{"compound": "La3PSe2", "space_group": "Immm", "system": "neutral P vacancy, 30-atom simulation cell, with respect to the elemental phases", "method": "HSE06", "remark": "doubtful: it includes the strain energy of another functional's geometry", "formation energy [eV]": 4.3}
{"compound": "Au8Pd2Y", "space_group": "C2/m", "method": "PET-OMAD-S (machine-learned potential)", "incompressibility [GPa]": 155}
{"compound": "FePt4Zn(110) surface", "space_group": "P4/mmm", "system": "d_slab = 3.9 Å", "method": "HSE03", "remark": "doubtful: it includes the strain energy of another functional's geometry", "specific surface energy [J m⁻²]": 1.9}
{"compound": "magnesium silicide", "space_group": "Pnma", "system": "Sb on the Si site, sublattice concentration 1/16", "method": "HSE06", "substitutional energy [eV]": -0.9}
{"compound": "C2N2Ti3V", "space_group": "P4/mmm", "system": "Nb on the vanadium site, sublattice concentration 1/4", "method": "HSE06", "density of states within about 0.4 eV of the Fermi energy [states/eV per atom]": 0.316}
{"compound": "NbTi9Zn2", "space_group": "P4/mmm", "system": "neutral Ti vacancy (site 1 of 4), supercell of 24 atoms", "method": "r²SCAN", "mean outward relaxation of the nearest neighbours around the defect [Å]": -0.032, "largest displacement magnitude among host-lattice atoms [Å]": 0.063}
{"compound": "GaIr3Si4Y2", "space_group": "P-4m2", "system": "Cd on the Ga site, sublattice concentration 1/4", "method": "PBEsol", "density of states within about 0.4 eV of the Fermi energy [states/eV per atom]": 0.469}
{"compound": "Co3Ge3PdSi", "space_group": "Cm", "system": "In on the Pd site, sublattice concentration 1/4", "method": "HSE06", "density of states within about 0.4 eV of the Fermi energy [states/eV per atom]": 0.272}
{"compound": "AlIn3N2P2", "space_group": "Amm2", "method": "r²SCAN", "cell parameter a [Å]": 3.697, "cell parameter along the b axis [Å]": 7.654, "unit-cell edge length c [Å]": 10.60}
{"compound": "YSi2", "space_group": "P6/mmm", "method": "WC", "density of states within about 0.4 eV of the Fermi energy [states/eV per atom]": 0.527}
{"compound": "Ag3CrSe4", "space_group": "P-43m", "system": "Zn on the Ag site, sublattice concentration 1/12", "method": "MACE-MPA-0 (machine-learned potential)", "substitutional energy [eV]": -1.0}
{"compound": "AcBr2I", "space_group": "Cmcm", "system": "(010) surface, 12.2 Å film", "method": "TASK", "electron affinity χ [eV]": 2.3}